{"formula": "zincblende Si0.5Ge0.5", "sg": "F-43m", "case": "Cu substituting for Si (Cu_Si), an ordered alloy, charge 0, spin 1/2, about Cs symmetry, nucleus: Si with 4 Ge at 2.39 to 2.41 Å, 6.04 Å from the atom with the most spin, mean of 2 alike", "xc": "r2SCAN on HSE06 geometries", "remark": "not the lowest state that a search found; not HSE06's ground state; probably depends on the cell's size; a mean over unlike nuclei or directions; sensitive to the k-mesh", "atomic spin population (Voronoi partitioning) [electrons]": 0.022}
{"formula": "polar orthorhombic (Pca21) Hf0.5Zr0.5O2 with Mg on 3.12% of the cation sites and compensating vacancies on 1.56% of the O sites", "case": "(111) film at -2% biaxial strain, one quasi-random Zr16Hf15MgO63 cell, uniform polarization reversal through the tetragonal structure", "xc": "PBEsol", "remark": "not checked against measurements; the tetragonal structure is distorted", "ferroelectric switching barrier [meV per formula unit]": 39.9, "ΔE(reversed − initial), same dopant site occupancy [meV per formula unit]": 12.9, "switched charge density along c divided by two (Ps) [μC/cm2]": 53.1}
{"formula": "reaction CHCHCHCH* + O* → CHCHCHC* + OH* on the Mo(110) surface", "xc": "harmonic transition-state theory on RPBE//rev-vdW-DF2", "log10 of the forward rate coefficient in s⁻¹ per surface site at 200 °C, for unit coverages of the reactants": 0.3, "log10 of the forward rate coefficient in s⁻¹ per surface site at 300 °C, for unit coverages of the reactants": 2.5, "log10 of the forward rate coefficient in s⁻¹ per surface site at 400 °C, for unit coverages of the reactants": 4.1, "log10 of the reverse reaction rate per site in s⁻¹ at unit coverages and 300 °C": 9.2}
{"formula": "Nb on Mo's site in free-standing monolayer 2H-MoSe2", "xc": "r2SCAN+rVV10", "remark": "such values missed their lab check", "acceptor ionization energy (-/0) [eV]": 0.44, "charge-state transition level (-/0) under the CBM [eV]": 1.13, "vacuum-aligned ε(0/-1) [eV]": -5.14}
{"formula": "gas-phase protolysis Ru(C2H5)Cp(CO)2 + HCl → Ru(C2H5)Cl(CO)2 + CpH", "xc": "ωB97X-D3(BJ) (ωB97X-V for some structures)", "activation entropy at 298 K and 1 bar relative to the separated reactants on the singlet surface [J/(mol K)]": -138.4, "ΔZPVE from the separated reactants to the singlet TS [kJ/mol]": -2.3}
{"formula": "CH2CCH2* dissociation to CH2CCH* and H* on the Mo/N termination of β-Mo2N(001)", "xc": "harmonic transition-state theory on rev-vdW-DF2", "remark": "this method missed its lab check on barriers", "log10 of the forward rate constant in s⁻¹ at 200 °C": 8.6, "log10 of the forward rate constant in s⁻¹ at 300 °C": 9.4, "log10 of the forward rate constant in s⁻¹ at 400 °C": 10.0, "log10 of the reverse reaction rate per site in s⁻¹ at unit coverages and 300 °C": 7.8, "log10 γ at 300 °C, γ = reaction probability per gas-surface collision": 0.0}
{"formula": "amorphous TiO2 film surface with an areal OH density of 4.1/nm²", "case": "HfI4 adsorbed, 1.46 nm² cell", "xc": "ωB97M-V//r2SCAN+rVV10", "remark": "not checked against measurements; one patch of a glass that a learned potential made", "energy of molecular adsorption, with negative values meaning bound [eV]": -2.44}
{"formula": "a-ZrSiO4", "case": "reaction Zr-O + H2O → Zr-OH + H-O of one molecule with one Zr-O bond, mean over 3 typical bonds", "xc": "r2SCAN+rVV10", "remark": "barely checked against measurements; a learned potential made the glass; probably about 0.2 eV too low, to judge by coupled cluster on molecules; the search is unsure in glasses with a metal; at some sites the attacked bond doesn't fully break; at some sites a higher saddle may lie on the way; at some sites it includes a lasting rearrangement of the glass", "ETS (vs. free gas + empty glass) [eV]": 1.16}